Simulation summary

At the r²SCAN+rVV10 level, C12H8FeMoN2O4 (space group P21/m) shows a volumetric mass density of 2.30 g cm⁻³.
According to r²SCAN+rVV10, CaLaN (space group P4/nmm) has a volumetric mass density of 4.34 g cm⁻³.
According to r²SCAN, orthorhombic LaAu5Si2 (space group Immm) has a volumetric mass density of 12.6 g cm⁻³.
At the r²SCAN level, Cr5SnSe8 (space group Cm) shows a volumetric mass density of 5.45 g cm⁻³.
At the r²SCAN level, orthorhombic Cu(SO2)2(PF6)2 (space group Fdd2) shows a volumetric mass density of 2.84 g cm⁻³.
According to r²SCAN, monoclinic Zr6Nb2O17 (space group C2) has a volumetric mass density of 6.18 g cm⁻³.
According to r²SCAN, orthorhombic La2Si4CN6 (space group Pnma) has a volumetric mass density of 5.00 g cm⁻³.
According to r²SCAN, monoclinic BaNbF6 (space group C2/m) has a volumetric mass density of 4.70 g cm⁻³.
At the r²SCAN+U level, rhombohedral La2CoAlO6 (space group R-3) shows a volumetric mass density of 6.99 g cm⁻³.
According to r²SCAN, orthorhombic UCrC2 (space group Pnma) has a volumetric mass density of 11.1 g cm⁻³.
At the r²SCAN+rVV10 level, Ba2P (space group Cmce) (remark: elastically unstable) shows a volumetric mass density of 3.47 g cm⁻³.
According to r²SCAN, tetragonal Mg3InGa12 (space group P4/mmm) has a volumetric mass density of 5.78 g cm⁻³.
Experiment gives GeS (amorphous) a density of 3.31 g/cm³ (freshly precipitated powder). At the r²SCAN+rVV10 level, orthorhombic GeS (space group Cmcm) shows a volumetric mass density of 4.33 g cm⁻³.
According to r²SCAN, cubic TbCd (space group Pm-3m) has a volumetric mass density of 8.63 g cm⁻³ and a universal anisotropy factor A_U of 1.7.
According to r²SCAN, tetragonal VRuRhGe (space group I-4m2) has a volumetric mass density of 10 g cm⁻³.
In experiments on CuSbS2 (Pnma), the density is 5.01 g/cm³ (chalcostibite, calculated from X-ray cell). At the r²SCAN+rVV10 level, orthorhombic CuSbS2 (space group Pnma) (remark: elastically unstable) shows a volumetric mass density of 4.66 g cm⁻³.
At the r²SCAN level, orthorhombic ordered BaIn0.75Al0.25 (space group Pmm2) shows a volumetric mass density of 4.70 g cm⁻³.
At the r²SCAN level, Y2Co3Ge5 (space group Ibam) shows a volumetric mass density of 7.40 g cm⁻³.
According to r²SCAN, tetragonal DyNbO4 (space group I41/a) (remark: elastically unstable) has a volumetric mass density of 7.18 g cm⁻³.
At the r²SCAN level, La2PtGe3 (space group Fmmm) shows a volumetric mass density of 8.22 g cm⁻³.
At the r²SCAN+rVV10 level, monoclinic C12H14CuO7P2 (space group C2/c) shows a volumetric mass density of 1.91 g cm⁻³.
According to r²SCAN, cubic Ag2CuSn (space group F-43m) has a volumetric mass density of 9.49 g cm⁻³.
According to r²SCAN+rVV10, TiSnS2 (space group P3m1) (remark: elastically unstable) has a volumetric mass density of 4.65 g cm⁻³.
According to r²SCAN+U, monoclinic Sr8Mg3FeMo4O24 (space group C2/m) has a volumetric mass density of 5.37 g cm⁻³.
According to r²SCAN, cubic RbPu3F10 (space group Fm-3m) has a volumetric mass density of 7.49 g cm⁻³.
According to r²SCAN, trigonal Li2UN2 (space group P-3m1) has a volumetric mass density of 7.92 g cm⁻³.
At the r²SCAN level, hexagonal Cu3Si (space group P63/mmc) shows a volumetric mass density of 7.29 g cm⁻³.
At the r²SCAN level, orthorhombic Zr2Rh3Si4 (space group Cmce) shows a volumetric mass density of 7.44 g cm⁻³.
According to r²SCAN, tetragonal Sr2MgIn7 (space group P-4m2) has a volumetric mass density of 5.85 g cm⁻³.
At the r²SCAN level, CaMg4Sn3 (space group P4/mmm) shows a volumetric mass density of 3.86 g cm⁻³.
According to r²SCAN, tetragonal Ba8Mg (space group I4/mmm) has a volumetric mass density of 3.40 g cm⁻³.
According to r²SCAN, orthorhombic Sr(AsF6)(BF4) (space group Pnma) has a volumetric mass density of 3.40 g cm⁻³.